Calculated properties

With r2SCAN, we obtain for interstitial Bi in amorphous La2O3 (charge +1, mean over cells' lowest sites) (remark: this method missed its lab check; a learned potential made the glass) a d_min(Bi–X), X = any neighbouring atom of 2.20 Å.